1. orthorhombic silicon dioxide in No. 20: r2SCAN thermal pressure at 300 K (a) 1.0 MPa/K, thermal pressure at 300 K (b) -0.55 MPa/K, thermal pressure at 300 K (c) -1.2 MPa/K
2. trigonal Li3NdSb2 in No. 164: HSE06 undoped carriers of each sign (300 K) 2.2e+18 per cm³, undoped carriers of each sign (600 K) 1.2e+19 per cm³, undoped carriers of each sign (900 K) 3e+19 per cm³
3. orthorhombic Cu2ZnGeSe2S2 in No. 42, T/K = 600: r2SCAN frequency below which heat is carried (50%) 35 cm-1, frequency below which heat is carried (90%) 80 cm-1
4. SrTiTeO6 in P312: r2SCAN largest shear thickness coupling k2 0.0 %, largest clamped film e31f 0.05 C/m², largest harvesting figure 0.02 GPa
5. orthorhombic CuPtRhS4 in No. 74: r2SCAN energy of formation -0.55 eV/atom
6. rhombohedral YIn(BO3)2 in No. 148, T/K = 300: r2SCAN lattice thermal conductivity 10 W/(m K), isotopically pure lattice thermal conductivity 11 W/(m K), lattice thermal conductivity in 100 nm grains 6.7 W/(m K), lattice thermal diffusivity 4.4 mm²/s, isochoric heat capacity 2.39 MJ/(m³ K), heat capacity weighted anharmonic linewidth percent of frequency 1.5
7. monoclinic PdV2O6 in No. 15: r2SCAN strongest infrared line 637 cm-1, strongest infrared line's intensity 4843 km/mol, total infrared intensity 11600 km/mol, highest polar longitudinal frequency 986 cm-1
8. In2SeS in R3m, holes: HSE06 + spin-orbit coupling Seebeck coefficient at 600 K (doping 1e+18 per cm³) 342 μV/K, Seebeck coefficient at 600 K (doping 1e+19 per cm³) 372 μV/K, Seebeck coefficient at 600 K (doping 1e+20 per cm³) 186 μV/K, Seebeck coefficient at 600 K (doping 1e+21 per cm³) 56 μV/K